Computed values

Co5 Ni6 Pt1 in Pm by HSE06 hybrid DFT (remark: doubtful: it includes the strain energy of another functional's geometry) → E_mix (ref. NiPt and NiCo, both P2/m) -7.708 meV per atom